We ran rVV10 on trigonal ZrSi₃S₈ (space group P3̄m1, no. 164) (remark: doubtful: the cell and its end members may not have kept one structure) and found that its ΔH_mix relative to SiS₂ (P3̄m1) and ZrS₂ (P3̄m1) is 114.9 meV/atom.